Simulation summary

r2SCAN+rVV10 predicts that PON3F2 [P-1] has a P 3p orbital occupancy per atom of 1.2, a P 3p-band center vs. VBM (occupied states) of -6.46 eV, an O 2p orbital occupancy per atom of 4.9, an O 2p-band center vs. VBM (occupied states) of -1.89 eV, a N 2p orbital occupancy per atom of 3.2 and a N 2p-band center vs. VBM (occupied states) of -4.22 eV. r²SCAN gives RaH2 [P6_3/mmc, no. 194] a Ra–H nearest-neighbor distance of 2.66 Å.